Relaxed structures from a DFT study of these cases, among others:
- the reaction 1/2 I2(g) → I(surface) on initially bare W(110), after adsorbing 1.2 I per nm²
- the reaction I(g) → I(surface) on initially bare W(110), after adsorbing 1.2 I per nm²
- the reaction HI(g) → I(surface) + 1/2 H2(g) on initially bare W(110), after adsorbing 1.2 I per nm²
- the removal of one surface atom as W(g) on initially bare W(110), after adsorbing 1.2 I per nm²
- the removal of one surface atom as W(g) on bare W(110)
- the reaction 1/2 I2(g) → I(surface) on initially bare W(110), after adsorbing 3.5 I per nm²
- the reaction I(g) → I(surface) on initially bare W(110), after adsorbing 3.5 I per nm²
- the reaction HI(g) → I(surface) + 1/2 H2(g) on initially bare W(110), after adsorbing 3.5 I per nm²

They can include metastable forms and reference structures, such as a clean host or a free molecule. Learned potentials proposed many of the starting structures, and made any amorphous part.

The surface at one coverage (IW60), relaxed in r2SCAN+rVV10 with the first 24 atoms held:
61
Lattice="10.4849 0 0 -3.8127 8.0879 0 0 0 28" pbc="T T F"
W 1.43 0.674 2
W 6.672 0.674 2
W -0.953 2.022 2
W 4.289 2.022 2
W 1.906 3.37 2
W 7.149 3.37 2
W -0.477 4.718 2
W 4.766 4.718 2
W -2.86 6.066 2
W 2.383 6.066 2
W 0 7.414 2
W 5.242 7.414 2
W 0 0 4.235
W 5.242 0 4.235
W 2.86 1.348 4.235
W 8.102 1.348 4.235
W 0.477 2.696 4.235
W 5.719 2.696 4.235
W -1.906 4.044 4.235
W 3.336 4.044 4.235
W 0.953 5.392 4.235
W 6.196 5.392 4.235
W -1.43 6.74 4.235
W 3.813 6.74 4.235
W 1.431 0.674 6.47
W 6.672 0.673 6.475
W 4.292 2.023 6.476
W 9.53 2.022 6.469
W 1.908 3.37 6.47
W 7.146 3.369 6.476
W -0.477 4.717 6.47
W 4.765 4.72 6.477
W 2.385 6.067 6.478
W 7.624 6.065 6.47
W 0.001 7.415 6.469
W 5.241 7.413 6.478
W 0.011 0.012 8.695
W 2.864 1.35 8.704
W 8.105 1.343 8.72
W 0.477 2.697 8.706
W 5.718 2.698 8.717
W 8.574 4.041 8.704
W 3.334 4.051 8.724
W 0.936 5.391 8.695
W 6.192 5.398 8.724
W -1.431 6.741 8.706
W 3.813 6.738 8.725
W 1.431 8.082 8.72
W 1.425 0.669 10.859
W 6.651 0.718 10.886
W 4.277 2.025 10.879
W 9.529 2.02 10.873
W 1.901 3.362 10.86
W 7.155 3.38 10.879
W -0.47 4.718 10.859
W 4.788 4.671 10.921
W -2.85 6.064 10.859
W 2.349 6.074 10.898
W 0.003 7.415 10.873
W 5.257 7.446 10.898
I 4.055 6.225 13.179

The surface at one coverage (I3W60), relaxed in r2SCAN+rVV10 with the first 24 atoms held:
63
Lattice="10.4849 0 0 -3.8127 8.0879 0 0 0 28" pbc="T T F"
W 1.43 0.674 2
W 6.672 0.674 2
W -0.953 2.022 2
W 4.289 2.022 2
W 1.906 3.37 2
W 7.149 3.37 2
W -0.477 4.718 2
W 4.766 4.718 2
W -2.86 6.066 2
W 2.383 6.066 2
W 0 7.414 2
W 5.242 7.414 2
W 0 0 4.235
W 5.242 0 4.235
W 2.86 1.348 4.235
W 8.102 1.348 4.235
W 0.477 2.696 4.235
W 5.719 2.696 4.235
W -1.906 4.044 4.235
W 3.336 4.044 4.235
W 0.953 5.392 4.235
W 6.196 5.392 4.235
W -1.43 6.74 4.235
W 3.813 6.74 4.235
W 1.429 0.674 6.479
W 6.674 0.672 6.47
W -0.952 2.022 6.468
W 4.29 2.022 6.479
W 1.907 3.369 6.467
W 7.149 3.37 6.479
W -0.476 4.719 6.479
W 4.765 4.718 6.468
W 2.382 6.066 6.479
W 7.625 6.063 6.47
W -0.001 7.416 6.47
W 5.243 7.413 6.479
W 5.245 0.001 8.724
W 2.861 1.345 8.706
W 8.104 1.349 8.72
W 0.478 2.697 8.719
W 5.72 2.692 8.69
W -1.907 4.046 8.706
W 3.335 4.043 8.719
W 0.956 5.387 8.689
W 6.194 5.391 8.72
W -1.432 6.739 8.724
W 3.812 6.742 8.706
W -3.81 8.085 8.69
W 1.429 0.682 10.893
W 6.674 0.723 10.898
W -0.922 1.998 10.859
W 4.284 2.028 10.894
W 7.161 3.347 10.891
W 1.887 3.41 10.874
W -0.469 4.713 10.897
W 4.765 4.679 10.859
W 2.383 6.057 10.897
W 7.587 6.096 10.898
W 0.016 7.381 10.88
W 5.252 7.391 10.891
I 3.129 0.776 13.211
I -2.169 4.6 13.206
I 3.55 7.3 13.206

The surface at one coverage (I4W60), relaxed in r2SCAN+rVV10 with the first 24 atoms held:
64
Lattice="10.4849 0 0 -3.8127 8.0879 0 0 0 28" pbc="T T F"
W 1.43 0.674 2
W 6.672 0.674 2
W -0.953 2.022 2
W 4.289 2.022 2
W 1.906 3.37 2
W 7.149 3.37 2
W -0.477 4.718 2
W 4.766 4.718 2
W -2.86 6.066 2
W 2.383 6.066 2
W 0 7.414 2
W 5.242 7.414 2
W 0 0 4.235
W 5.242 0 4.235
W 2.86 1.348 4.235
W 8.102 1.348 4.235
W 0.477 2.696 4.235
W 5.719 2.696 4.235
W -1.906 4.044 4.235
W 3.336 4.044 4.235
W 0.953 5.392 4.235
W 6.196 5.392 4.235
W -1.43 6.74 4.235
W 3.813 6.74 4.235
W 1.431 0.676 6.474
W 6.673 0.676 6.474
W -0.953 2.022 6.474
W 4.29 2.022 6.474
W 1.906 3.371 6.475
W 7.148 3.371 6.475
W -0.476 4.717 6.475
W 4.767 4.717 6.475
W -2.86 6.066 6.474
W 2.383 6.066 6.474
W -0.001 7.412 6.474
W 5.242 7.412 6.474
W 0 0 8.71
W 5.243 0 8.71
W 2.847 1.351 8.701
W 8.089 1.351 8.701
W 0.47 2.699 8.715
W 5.712 2.699 8.715
W -1.906 4.044 8.699
W 3.336 4.044 8.699
W 0.96 5.389 8.715
W 6.202 5.389 8.715
W -1.417 6.738 8.701
W 3.825 6.738 8.701
W 1.458 0.631 10.878
W 6.7 0.631 10.878
W -0.935 2.039 10.895
W 4.307 2.039 10.895
W 1.924 3.353 10.892
W 7.166 3.352 10.892
W -0.494 4.736 10.892
W 4.749 4.736 10.892
W 2.365 6.049 10.895
W 7.607 6.049 10.895
W -0.028 7.457 10.878
W 5.215 7.457 10.878
I 0.763 2.01 13.218
I 6.005 2.01 13.218
I 0.668 6.078 13.218
I 5.91 6.078 13.218

The surface at one coverage (I6W60), relaxed in r2SCAN+rVV10 with the first 24 atoms held:
66
Lattice="10.4849 0 0 -3.8127 8.0879 0 0 0 28" pbc="T T F"
W 1.43 0.674 2
W 6.672 0.674 2
W -0.953 2.022 2
W 4.289 2.022 2
W 1.906 3.37 2
W 7.149 3.37 2
W -0.477 4.718 2
W 4.766 4.718 2
W -2.86 6.066 2
W 2.383 6.066 2
W 0 7.414 2
W 5.242 7.414 2
W 0 0 4.235
W 5.242 0 4.235
W 2.86 1.348 4.235
W 8.102 1.348 4.235
W 0.477 2.696 4.235
W 5.719 2.696 4.235
W -1.906 4.044 4.235
W 3.336 4.044 4.235
W 0.953 5.392 4.235
W 6.196 5.392 4.235
W -1.43 6.74 4.235
W 3.813 6.74 4.235
W 1.429 0.674 6.48
W 6.674 0.673 6.468
W 4.29 2.023 6.48
W 9.531 2.02 6.468
W 1.907 3.368 6.463
W 7.15 3.367 6.486
W -0.478 4.718 6.48
W 4.768 4.717 6.468
W 2.384 6.067 6.48
W 7.624 6.064 6.468
W 0.001 7.412 6.463
W 5.244 7.411 6.486
W 2.868 1.332 8.688
W 8.102 1.349 8.723
W 0.475 2.69 8.703
W 5.72 2.694 8.718
W -1.905 4.043 8.718
W 3.341 4.041 8.703
W 0.961 5.376 8.688
W 6.195 5.392 8.723
W -1.431 6.734 8.703
W 3.813 6.738 8.718
W -3.811 8.087 8.718
W 1.435 8.085 8.703
W 6.666 0.711 10.844
W 9.506 2.051 10.844
W 1.926 3.329 10.812
W 4.76 4.755 10.844
W 7.599 6.095 10.844
W 0.019 7.373 10.812
W 1.451 0.678 10.948
W 4.272 2.01 10.948
W -0.456 4.723 10.948
W 2.366 6.054 10.948
W 7.171 3.324 10.987
W 5.265 7.367 10.987
I -0.248 0.932 13.247
I 5.161 3.479 13.247
I -2.155 4.975 13.246
I 3.256 7.523 13.247
I 3.357 0.294 13.299
I 1.45 4.339 13.298

The surface at one coverage (I9W60), relaxed in r2SCAN+rVV10 with the first 24 atoms held:
69
Lattice="10.4849 0 0 -3.8127 8.0879 0 0 0 28" pbc="T T F"
W 1.43 0.674 2
W 6.672 0.674 2
W -0.953 2.022 2
W 4.289 2.022 2
W 1.906 3.37 2
W 7.149 3.37 2
W -0.477 4.718 2
W 4.766 4.718 2
W -2.86 6.066 2
W 2.383 6.066 2
W 0 7.414 2
W 5.242 7.414 2
W 0 0 4.235
W 5.242 0 4.235
W 2.86 1.348 4.235
W 8.102 1.348 4.235
W 0.477 2.696 4.235
W 5.719 2.696 4.235
W -1.906 4.044 4.235
W 3.336 4.044 4.235
W 0.953 5.392 4.235
W 6.196 5.392 4.235
W -1.43 6.74 4.235
W 3.813 6.74 4.235
W 1.427 0.68 6.469
W 6.662 0.677 6.483
W 4.285 2.027 6.469
W 9.526 2.026 6.477
W 1.908 3.371 6.48
W 7.146 3.368 6.473
W -0.472 4.71 6.465
W 4.775 4.723 6.467
W -2.844 6.068 6.489
W 2.392 6.066 6.462
W 0 7.415 6.48
W 5.246 7.422 6.483
W 5.251 0.011 8.707
W 2.865 1.336 8.704
W 8.103 1.351 8.732
W 0.488 2.677 8.709
W 5.716 2.699 8.711
W 3.315 4.043 8.681
W 8.576 4.034 8.714
W 0.949 5.412 8.683
W 6.183 5.383 8.698
W -1.426 6.746 8.705
W 3.793 6.758 8.687
W -3.796 8.074 8.7
W 4.313 2.067 10.834
W -0.501 4.67 10.817
W 4.776 4.719 10.805
W 2.349 6.082 10.837
W -0.902 1.956 10.858
W 1.945 3.384 10.933
W 7.58 6.137 10.945
W 5.238 7.405 10.917
W 1.469 0.694 10.986
W 6.708 0.708 10.958
W 7.196 3.421 10.973
I -0.095 7.077 12.01
I -1.374 3.377 13.13
W 6.813 7.488 13.194
I 5.954 4.9 13.295
I 5.15 1.641 13.428
I 2.251 4.916 13.408
I 4.192 8.051 13.474
I 1.573 1.582 13.71
I -1.722 6.32 14.969
I 5.932 7.919 16.168

A gas (I5W, net moment 1 μB), relaxed in r2SCAN+rVV10:
6
I5W
W 0.042 -0.001 0
I 2.628 -0.037 0.028
I -1.211 2.293 -0.023
I -1.279 -2.257 -0.004
I -0.118 0.013 2.676
I -0.062 -0.011 -2.678
